DFT results

| Compound | Space group | System | Theory | Remark | Result |
|---|---|---|---|---|---|
| WMoSe2S2 | P-6m2 | 2 + 2 superlattice | GFN1-xTB (tight binding) | doubtful: it relaxed to a cell whose proportions differ from the given one's by over 8% | reciprocal of the direction-averaged inverse hole effective mass 1.087 m_0; shear modulus (VRH average) 33.08 GPa; polycrystalline Young's modulus (Hill) 82.78 GPa; C11 166.1 GPa; C12 30.84 GPa; C13 10.70 GPa |
| zinc monoxide (ZnO) | P4/nmm | - | PBE+D3(BJ) | doubtful | near-Fermi-level density of states (DOS, window half-width ≈ 0.4 eV) 0.054 states/eV per atom |
| MoS2 | - | sheet, two layers, turned 180°, S over S | LDA | - | E_vac − E_CBM 4.36 eV |
| half-Heusler BiDyPt | - | - | SevenNet-l3i5 (machine-learned potential) | - | average volume per atom 25.5 Å3/atom |